DFT results

r2SCAN meta-GGA run on Nb2Pd9Pt [No. 123] finished: mean Bader basin volume (Nb) = 12.6 Å³, mean Bader basin volume (Pd) = 15.5 Å³, mean Bader basin volume (Pt) = 17.9 Å³